DFT results

r2SCAN + harmonic transition-state theory run on VSi2 (P6222), He migration by the interstitial mechanism, in the slowest direction, within the (001) plane (remark: not checked against measurements; rough, as the barrier is comparable to kT; most of the impurity would be trapped at vacancies, so a measured diffusivity would be lower; reaching this path from the most stable site may cost more) finished: log10 of the diffusivity in m²/s (100 °C) = -11.5, log10 of the diffusivity in m²/s (400 °C) = -9.6, log10 of the diffusivity in m²/s (800 °C) = -8.7, activation energy of diffusion (Arrhenius slope at 400 °C) = 0.32 eV, log10 of the diffusion prefactor D0 in m²/s (400 °C) = -7.1